- TlAgLu₂ in Fm3̄m, cubic: DFT-r2SCAN calculated bandgap energy 0.00 eV
- LaTaO2S2 in R-3m: DFT-PBEsol (remark: doubtful: the gap is so narrow that the bands may be crossed or inverted) calculated bandgap energy 0.04 eV
- GeSi3C6 in Cm: DFT-PBE calculated bandgap energy 0.00 eV
- SnSi₃C₄ in P4̄3m, cubic, pressure: 8 GPa: DFT-PBEsol calculated bandgap energy 1.71 eV